formula & symmetry & method & energy spacing of the two uppermost valence bands [eV] \\
\hline
Sn$_3$Rb$_4$Cl$_{10}$ & I4/mmm, No. 139 & r2SCAN+rVV10 & 0.49 \\
Bi$_4$Pt$_4$Ti$_3$ & I$\bar{4}$2m, No. 121 & DFT (r2SCAN) & 0.06 \\
ordered KCd$_{0.5}$Zn$_{0.5}$Cl$_3$ & R$\bar{3}$, No. 148 & r2SCAN+rVV10 & 0.00 \\
AgRbCsAs & P2$_1$/m, No. 11 & r2SCAN+rVV10 & 0.36 \\
CdNa$_6$Cl$_8$ & Fm$\bar{3}$m, No. 225 & DFT (r2SCAN) & 0.00 \\
Ag$_3$SeF & P2$_1$/c, No. 14 & DFT (r2SCAN) & 0.00 \\
Bi2Ge2Se5 & P-3m1 & r2SCAN+rVV10 & 0.37 \\
C$_{18}$H$_{26}$N$_2$O$_{14}$S$_2$ & P$\bar{1}$, No. 2 & r2SCAN+rVV10 & 0.14 \\
C12H18Br2N2O2 & P-1 & r2SCAN+rVV10 & 0.00 \\
GaInCa$_2$Se$_5$ & Cmc2$_1$, No. 36 & r2SCAN+rVV10 & 0.02 \\
CsH$_4$F$_5$ & I4$_1$/a, No. 88 & DFT (r2SCAN) & 0.00 \\
ZnSiF$_6$ & P$\bar{3}$1c, No. 163 & DFT (r2SCAN) & 0.01 \\
Rb$_4$As$_2$Se$_5$ & Cm, No. 8 & r2SCAN+rVV10 & 0.00 \\
Ba3TiS5 & I4/mcm & r2SCAN+rVV10 & 0.13 \\
Pr$_2$NCl$_3$ & Ibam, No. 72 & DFT (r2SCAN) & 0.00 \\
C13H19NO7 & P21 & r2SCAN+rVV10 & 0.17 \\